{"formula": "a shorted capacitor of tetragonal (P4mm) BaTiO3 (001) between Ru-ended RuAl(001) electrodes", "case": "16 cation planes thick, ending in TiO2 below and BaO above, CsCl-type RuAl strained to fit the film, abrupt single-domain model, polarized away from the top interface", "xc": "LDA on r²SCAN+rVV10 geometries", "remark": "not checked against measurements; the electrode is strained by up to 5.9%; carriers spilled into the film in r2SCAN+rVV10, so barriers and fields reflect a pinned band edge, not the interface", "out-of-plane electric field in the film (negative if it opposes the polarization) [MV/cm]": 0.1}
{"formula": "methylated amorphous SiO2 with 2.8 Si-CH3/nm² and 1.4 OH/nm² (model of SiOCH)", "case": "reaction O-H* + PCl3 → O-PCl2* + HCl, cell footprint 1.45 nm², gas pressure set to 10 Pa", "xc": "transition-state theory on optB88-vdW//r²SCAN+rVV10", "remark": "not checked against measurements; one patch of a glass that a learned potential made; the slab may have a lower form", "Arrhenius activation energy of desorption of the gaseous product (250 °C) [eV]": 0.27, "log10 of the rate constant of desorption of the gaseous product in s⁻¹ (250 °C)": 11.4}
{"formula": "hydroxylated monoclinic ZrO2(-111) with 4.5 bridging OH nm⁻²", "case": "reaction Ru(tmm)(CO)3 → Ru(tmm)(CO)2* + CO (Ru(tmm)(CO)3 = tricarbonyl(trimethylenemethane)ruthenium) at a full inhibitor layer of bis(dimethylamino)dimethylsilane (bound by SiMe2(NMe2)2 + H* → SiC4H12N* + C2H7N; 2.3 per nm²), less one molecule per cell,, 1.33 nm² supercell", "xc": "rev-vdW-DF2//r²SCAN+rVV10", "remark": "not checked against measurements; an unconfirmed saddle", "transition-state energy (relative to the separated reactants) [eV]": 0.78, "activation barrier (from the adsorbed state) [eV]": 1.57, "shift of the transition-state energy by the inhibitor (inhibited less uninhibited surface, each at its best site) [eV]": -0.14}
{"formula": "single Cu adatom at an A step (with a square microfacet) of Al(111)", "xc": "DFT-PBEsol", "remark": "the same calculation in r2SCAN+rVV10 missed its lab check on metal adatoms", "adsorption energy at the step's foot, from the free atom (negative if bound) [eV]": -4.095}